Crystal; Symmetry; Case; Theory; Magnesium Bader net charge in the minimum-energy state [e]; Magnetic moment of Mg in the lowest-energy state [μ_B]; Relaxation volume Ω_rel of the lowest-energy state [Å^3]; d_min(Mg-N) in the lowest-energy configuration [Å]; d_min(Mg-Hf) in the lowest-energy configuration [Å]
HfN; Fm-3m; Mg hopping between interstitial positions; r²SCAN; 1.60; 0; 17.6; 1.95; 2.36